With BEEF-vdW on rescaled rev-vdW-DF2 geometries, we obtain for interstitially dissolved fluorine just under the stepped (211) face of rhodium (F coverage 5.6 atoms/nm² (4 per cell), most weakly bound atom at its most stable site 2.15–4.3 Å below the surface, the rest staying adsorbed) (remark: the same calculation in rev-vdW-DF2 missed its lab check on pure metals) an energy referenced to fluorine adsorbed on the surface of 4.46 eV.
Calculations on the third transition state in the aqueous cleavage of the Y-O bond of Y(OH)2(H2O)-OSi(OH)3 (a cluster model of a silicate of Y) by HF2⁻ (3 further explicit waters, etchant at 1 mol/L, a path on which the metal first binds the new group; at this point: Y-O breaks) with B3LYP-D4/C-PCM yield a length of the Y–O bond to the leaving group of 3.094 Å and an absolute value of the imaginary frequency of 92 cm⁻¹.